Formula, Space group, System, Method, Remark, Highest zone-center phonon frequency [cm⁻¹]
potassium calcium bromide, "Cmcm, #63", -2.25% equibiaxial strain in (001), hybrid DFT (HSE06), without LO-TO splitting, 218
Pd3Au, I4/mmm, -0.75% biaxial strain in the (100) plane, hybrid DFT (HSE06), without LO-TO splitting, 195
Ga3AlN3P, R3m, -, PET-OMat-S (machine-learned potential), without LO-TO splitting, 571
InSnSb, "P63mc, #186", -1.2% uniaxial strain parallel to [0001], DFT (PBEsol), without LO-TO splitting, 133
TaVRu2, "P4/mmm, #123", -, DFT (PBEsol), without LO-TO splitting, 248
LaPtIn3, "I4mm, #107", -, DFT (PBEsol), without LO-TO splitting, 194
IrCu3Al2, Cmmm, -, DFT (PBEsol), without LO-TO splitting, 356
SrCaNI, P-3m1, -, DFT (r2SCAN), without LO-TO splitting, 444
MoPd4, R-3m, -1.5% biaxial strain in the (0001) plane, SevenNet-0 (machine-learned potential), without LO-TO splitting, 226
NaGeSb, P63mc, "+2% biaxial strain in the (0001) plane, other dimensions held", DFT (PBEsol), without LO-TO splitting, 209
Tl2SnHg2Te4, "C2/m, #12", -, DFT (PBEsol), without LO-TO splitting, 130
Tl2SnPbBr6, "R3, #146", -, SevenNet-l3i5 (machine-learned potential), without LO-TO splitting, 137
SrMnCoP2, "I-4m2, #119", -, DFT (r2SCAN), without LO-TO splitting, 432
LuPtP, P-6m2, -, hybrid DFT (HSE06), without LO-TO splitting, 340
YCu2GeAs, I4mm, on the lattice of YRu2GeAs, hybrid DFT (HSE06), without LO-TO splitting, 284
β-molybdenum monoboride, -, -1.6% equibiaxial strain in (001), hybrid DFT (HSE06), without LO-TO splitting, 677